Computed values

an N dangling bond (backed by three Ga) with added H near the interface of SiO2 on GaN(1-100) (depth in GaN = 0.9 Å, relative to interface 2) was studied in r2SCAN (remark: one site in one model; a lower structure may be missing; not checked against measurements), where its binding energy (positive if bound) relative to interstitial H 5.7 Å into the GaN (Fermi level at the VBM of GaN) equals 2.53 eV, its binding energy (positive if bound) relative to interstitial H 5.7 Å into the GaN (Fermi level at mid-gap of GaN) equals 3.46 eV and its binding energy (positive if bound) relative to interstitial H 5.7 Å into the GaN (Fermi level at the CBM of GaN) equals 3.08 eV.